Task: estimate the r²SCAN result for CdHgZn4S2Te4 (C222).
Answer: energy of formation -0.56 eV/atom

Q: What does r²SCAN give for alpha-aluminum trifluoride?
A: The shear modulus (Hill average) is 70.53 GPa, the Young's modulus (Hill average) is 141.3 GPa, the elastic constant C11 is 122.5 GPa, the elastic constant C12 is -43.93 GPa, the elastic constant C13 is 36.64 GPa and the elastic constant C33 is 193.6 GPa.